Within r2SCAN, In4AlSb2As3 (space group R3m) is found to have a formation energy per atom of -0.32 eV atom⁻¹.

Pb2Zn2SSe3 (space group P3m1) was studied in PBEsol, where its formation energy per atom equals -0.44 eV atom⁻¹.

ScSi2 (space group Fm-3m) was studied in PBEsol, where its formation energy per atom equals 0.04 eV atom⁻¹.

Within rVV10, C10H6Br2N2O4 (space group P-1) is found to have a formation energy per atom of -0.32 eV atom⁻¹.